When SnPbTi2O6 in I4mm is calculated with r2SCAN (remark: doubtful: two programs disagree under PBEsol), the Voigt-Reuss-Hill Poisson ratio ν$_{VRH}$ is 0.257, the polycrystalline longitudinal sound velocity is 4.547 km/s, the aggregate shear-wave velocity V$_S$ is 2.599 km/s and the Debye characteristic temperature from elastic data is 363.1 K.
We ran HSE06 on CaN$_4$Si$_2$Zn in I$\bar{4}$ and found that its computed E$_{gap}$ is 4.03 eV.
We ran r2SCAN on double perovskite Ba$_2$InO$_6$Sb and found that its lowest zone-centre optic mode frequency (negative when imaginary) is 59.56 cm⁻¹.
When SScSe$_3$TlZn in P1 is calculated with r2SCAN, the CBM effective mass is 0.58 m₀.
We ran r2SCAN on AuGaS$_2$ in I$\bar{4}$2d and found that its CBM effective mass is 0.08 m₀.
We ran r²SCAN+rVV10 on SrCa2O3 in P-3m1 and found that its CBM effective mass is 0.54 m₀.
When MnP-type NiSi in Pnma (+2% biaxial strain in the (100) plane, other dimensions held) is calculated with HSE06, the lowest zone-centre optic mode frequency (negative when imaginary) is 148.6 cm⁻¹.
When LiTe$_2$Y in R$\bar{3}$m is calculated with PET-OMAD-S (machine-learned potential), the bulk modulus B is 30 GPa.
When S$_2$Se$_4$Sn$_3$ in P3m1 is calculated with r²SCAN-L, the CBM effective mass is 0.40 m₀.
When ordered Al$_{0.5}$Ga$_{0.5}$P in P$\bar{4}$m2 (m/n superlattice, m = 3, n = 3) is calculated with GFN1-xTB (tight binding), the mean atomic volume is 21.9 Å3/atom.
When GaIn$_2$Te$_3$ in P$\bar{3}$m1 (under biaxial strain of +1% in the (0001) plane) is calculated with PET-MAD-S 1.6 (machine-learned potential), the E$_{strained}$ − E$_{unstrained}$ is 1.017 meV atom⁻¹ and the mean in-plane stress σ$_∥$ (positive = tensile) is 0.558 GPa.
When Zn2TeSe in Cm (+0.8% biaxial strain in the (001) plane) is calculated with MACE-MPA-0 (machine-learned potential), the mean atomic volume is 31.3 Å3/atom.